DFT results

[r2SCAN+rVV10 with HSE06 band edges] WSeS in P-3m1, V_Se: (0/-) CTL above the VBM = 1.05 eV, (0/-) CTL below the CBM = 0.34 eV
[r2SCAN with HSE06 band edges] petedunnite (CaZnSi2O6), Si_Zn, growth conditions giving the lowest defect formation energy (remark: further charges may be stable): E_form (EF at midgap) = 1.37 eV